Calculated properties

AuCuPt$_{2}$ in R$\bar{3}$m | DFT-PBEsol | room-temperature resistivity: 3.8 μΩ cm
ZnHf$_{3}$C$_{2}$ in P$\bar{3}$m1 | DFT-PBEsol | room-temperature resistivity: 21.9 μΩ cm
Cr$_{2}$CN in P$\bar{6}$m2 | DFT-PBEsol | room-temperature resistivity: 6.9 μΩ cm
PtPd$_{2}$La in P4/mmm | DFT (r2SCAN) | room-temperature resistivity: 8.8 μΩ cm
HfTa3C4 in R-3m | DFT-PBEsol | room-temperature resistivity: 20.6 μΩ cm
MoSc$_{2}$C$_{2}$N in P6$_{3}$/mmc | DFT-PBEsol | room-temperature resistivity: 135.0 μΩ cm
Pt4ZnInSi in P4/mmm | DFT (r2SCAN) | room-temperature resistivity: 5.8 μΩ cm
V$_{3}$BN in Cmcm | DFT (r2SCAN) | room-temperature resistivity: 31.2 μΩ cm
Co$_{2}$YSi$_{2}$ in I4/mmm | DFT-PBEsol | room-temperature resistivity: 13.9 μΩ cm
NaYTl2 in Fm-3m | DFT (r2SCAN) | room-temperature resistivity: 16.6 μΩ cm
Hf2InB in P63/mmc | DFT (r2SCAN) | room-temperature resistivity: 27.7 μΩ cm
NiCaPF in P4/nmm | DFT-PBEsol | room-temperature resistivity: 36.1 μΩ cm
Ru$_{5}$B$_{7}$ in P$\bar{6}$m2 | DFT-PBEsol | room-temperature resistivity: 6.0 μΩ cm
PtSc2N2 in I4/mmm | DFT-PBEsol | room-temperature resistivity: 10.0 μΩ cm
Ti$_{6}$H in P$\bar{3}$1m | DFT (r2SCAN) | room-temperature resistivity: 116.0 μΩ cm
Pt$_{4}$Mg$_{2}$Si in P4/mmm | DFT (r2SCAN) | room-temperature resistivity: 6.0 μΩ cm
In$_{3}$Zr in I4/mmm | DFT-PBEsol | room-temperature resistivity: 13.9 μΩ cm
Th$_{2}$SiAs in P4/mmm | DFT (r2SCAN) | room-temperature resistivity: 21.2 μΩ cm
AgBa$_{2}$S$_{2}$I$_{2}$ in I4/mmm | DFT (r2SCAN) | room-temperature resistivity: 47.2 μΩ cm
BeZrSi in P6$_{3}$/mmc | DFT (r2SCAN) | room-temperature resistivity: 14.5 μΩ cm
SrGeH in Cmcm | DFT (r2SCAN) | room-temperature resistivity: 45.5 μΩ cm
Hf$_{2}$CBi in P6$_{3}$/mmc | DFT (r2SCAN) | room-temperature resistivity: 18.7 μΩ cm
PtLi$_{3}$Si in R3m | DFT-PBEsol | room-temperature resistivity: 12.5 μΩ cm
ZrSiTe in P4/nmm | DFT-PBEsol | room-temperature resistivity: 22.1 μΩ cm